threefold F beside Y in HfO2, 2 nm on 1.17 nm of SiO2 by HSE06 trap levels in multiphonon rate equations with Poisson's equation -> log10 of the threshold voltage shift in mV -1.00